Simulation summary

Crystal & Space group & Case & Functional & Remark & Result \\
\hline
monoclinic TiTaSiGe (010) surface & Cm & 7.1 Å film & GGA-PBEsol & doubtful: it includes the strain energy of another functional's geometry & γ$_{surf}$ 1.98 J m-2 \\
monoclinic ordered Ga$_{0.75}$Al$_{0.25}$N & Pm & $\mathrm{Si_{N}}$ center (site 3 of 4), 1 in 16 & DFT-LDA & doubtful: the moment doesn't fit the electron count, so bands are partly filled on this k-mesh & net magnetic moment of the simulation cell (spin only) 0.730 μ_B; maximum local spin moment 0.121 μ_B \\
hexagonal ordered In$_{0.5}$Ga$_{0.5}$S & P6$_{3}$mc & $\mathrm{Si_{Ga}}$ center, under +1.5% of biaxial strain in the (0001) plane, 12.5% Si & MS2 & doubtful & net magnetic moment of the simulation cell (spin only) 0.298 μ_B; maximum local spin moment 0.021 μ_B \\
Li3SbO4 & I4/mmm & (100) surface, 8.3 Å film & DFT-LDA & doubtful: it includes the strain energy of another functional's geometry & γ$_{surf}$ 0.85 J m-2 \\